Computed values

formula	system	method	remark	segregation energy from a substitutional site in bulk TiSi2 (negative if bound) (most stable site) [eV]
Ti-site P at the (131) twin boundary in the C54 phase of TiSi₂	one solute atom per 0.73 nm², with a the shortest axis and c the longest	DFT (PBEsol)	not checked against measurements	-1.24